Calculated properties

r²SCAN+SOC predicts that orthorhombic ordered Cd₀.₇₅Zn₀.₂₅O in Cmmm (remark: The undoped crystal's own electrons and holes change the coefficient by 10 μV/K or more up to 10¹⁹ per cm³ at 300 K, up to 10²⁰ at 600 K and up to 10²⁰ at 900 K, and the second set's often at heavier doping and lower temperature too. Those values, of which some even have their sign reversed, hang on the gap, and on giving electrons and holes the same relaxation time. r2SCAN usually makes a gap too narrow. HSE06 gives these bands a gap of 0.92 eV) has an undoped Seebeck coefficient α at room temperature (scattering rate ∝ DOS) of -192 μV K⁻¹, an undoped Seebeck coefficient α at 600 K (scattering rate ∝ DOS) of -122 μV K⁻¹ and an undoped Seebeck coefficient α at 900 K (scattering rate ∝ DOS) of -98 μV K⁻¹.